DFT results

Mg2Zn5Al2O14H14Br4Cl2F4 (space group P-1) by r2SCAN+rVV10 → formation energy from the elements -1.70 eV/atom
beta-PbTeO3, temperature: 300, mass of: Te, mass: 209.0 by Boltzmann equation in PET-MAD, on a structure that the potential relaxed and DFT didn't, with Te's mass set to 209 → orientationally averaged κph at T = 300 K from the BTE with a machine-learned force field and an artificial mass for one element 0.64 W/m·K, largest principal value of the MLIP-BTE lattice thermal conductivity tensor at 300 K after mass substitution on one element 0.65 W/m·K, lowest directional κL at 300 K from the phonon Boltzmann transport equation using a machine-learning interatomic potential, with one element's mass modified 0.62 W/m·K, lattice thermal conductivity anisotropy ratio κ_max/κ_min at 300 K (BTE, machine-learned potential, one element's mass changed) 1.05, average κL at 300 K without isotope scattering (MLIP, BTE, one element's mass altered) 0.64 W/m·K, mean relative phonon linewidth at 300 K (BTE, machine-learning potential, one element's mass changed) 7.75 %
γ-In2Se3, (10-11) surface by r2SCAN+rVV10 → surface energy σ 0.47 J m⁻²
Ba3Ge (space group Cmcm) by r2SCAN+rVV10 → net magnetization 0.00 μB per atom
ReCoSi3 (space group Pbcn) by hybrid DFT (HSE06) → calculated smallest valence-to-conduction band separation at the same k-point 0.29 eV
Cu2Ag2Sn (space group P4/m) by r2SCAN+rVV10 → formation energy from the elements 0.11 eV/atom
Sn3TeSe2 (space group P3m1) by r2SCAN+rVV10 → mass density 6.23 g/cm^3, formation energy ΔEcp relative to the most competing phases 33 meV per atom, atomization energy per atom 3.43 eV/atom
CsYHf2O6 (space group P-4) by r2SCAN0 → calculated E_gap 5.60 eV
TlCu3In7Te12I (space group R3) by r2SCAN+rVV10 → mean atomic volume 33.6 Å3/atom
LuZr2Ti3CuTe2 (space group Amm2) by r2SCAN+rVV10 (remark: the magnetic order is undecided) → net magnetization 0.00 μB per atom
HfP2O6 (space group Pa-3) by DFT (r2SCAN) → calculated E_gap 5.46 eV
PtVB5P6O26 (space group P2) by hybrid DFT (HSE06) → calculated E_gap 2.11 eV
Ca4GeTe5 (space group R-3m) by r2SCANh → formation energy from the elements -1.54 eV/atom
Cd5P2I4 (space group Pm), bands: hse06, direction: fastest, kelvin: 300, field: 100, length: 50 by ensemble Monte Carlo (on r2SCAN's valleys corrected by HSE06) → maximum of the electron velocity–field curve 1.04 10⁷ cm/s, electric field to reach 90% of the maximum electron drift velocity 30 kV/cm, threshold field Eth for peak electron velocity 39 kV/cm, drop in electron drift velocity from its peak to its value at twice the peak field 28 %, electron drift velocity under an applied field of 100 kV/cm 0.65 10⁷ cm/s, average electron energy at 100 kV/cm 0.690 eV
Sn2Sb (space group I4_1/amd), (301) surface by r2SCAN+rVV10 → surface energy σ 0.56 J m⁻²
Tc2Os3C (space group P6_3/mmc), (10-12) surface by DFT (r2SCAN) → electron work function 4.87 eV
HfCdAl38Sb40 (space group P-42m) by r2SCAN+rVV10 (remark: the magnetic order is undecided) → maximum local magnetic moment 0.28 Bohr magnetons, spontaneous magnetization 0.00 T, magnitude of the spin polarization at the Fermi level 30 %, min(E_non-FM) − EFM 1.3 meV per magnetic atom
AlSiCN (space group P3m1) by DFT-PBEsol → calculated smallest valence-to-conduction band separation at the same k-point 4.09 eV
LuBiB15C11N15H26Te3 (space group P1) by a fit to the RPA's screening (on r2SCAN's bands) → range-separation parameter of the model dielectric function 1.22 Å⁻¹
linzhiite (FeSi2) by DFT (r2SCAN) → mass density 5.07 g/cm^3, formation energy ΔEcp relative to the most competing phases 70 meV per atom, N(EF) 0.31 per eV per atom; vs experiment: density = 4.75 g/cm³ (tetragonal)
CsRbLuGaO4 (space group I-4), (100) surface by DFT (r2SCAN) → VBM depth below vacuum 3.42 eV
CoTiTa2O8 (space group Cmmm) by r2SCAN+U → mass density 7.38 g/cm^3, formation energy ΔEcp relative to the most competing phases 34 meV per atom
BeGa2SnAs4 (space group I-42m) by DFT (r2SCAN) → mass density 5.23 g/cm^3, atomization energy per atom 3.37 eV/atom
LaIr2B2 (space group Fddd), (110) surface by DFT (r2SCAN) → electron work function 3.80 eV
Lu2HfN3 (space group P-3m1), spin-orbit: if heavy by the bands' velocities (r2SCAN, with PBEsol's spin-orbit correction) → r2SCAN plasma energy including any spin-orbit correction 5.20 eV
Li4MgZr15N20 (space group Pm) by DFT (r2SCAN) → mass density 6.06 g/cm^3, formation energy ΔEcp relative to the most competing phases 8 meV per atom, atomization energy per atom 6.50 eV/atom, N(EF) 0.16 per eV per atom
Ca2Al2SnSi6O18(OH)2·2H2O (space group P2_1/c) by DFT (r2SCAN) → mass density 2.89 g/cm^3, formation energy ΔEcp relative to the most competing phases -5 meV per atom, atomization energy per atom 5.65 eV/atom; vs experiment: density = 2.93 g/cm³ (eakerite, calculated from X-ray cell)
Pb4Sn2Ta2O13 (space group Imm2), (013) surface by DFT (r2SCAN) → surface energy σ 1.04 J m⁻²
Nb4C3O2 (space group Cm) by r2SCAN with the coupling to phonons → γ (r2SCAN) 9.00 mJ/(mol K²)
B5PS (space group P6_3mc) by hybrid DFT (HSE06) → calculated smallest valence-to-conduction band separation at the same k-point 2.69 eV
Zr2Se3 (space group C2/m) by r2SCAN+rVV10 → shear elastic modulus 44 GPa, E 110 GPa
BiSb2As (space group R3m) by r2SCAN+rVV10 → mean atomic volume 29.5 Å3/atom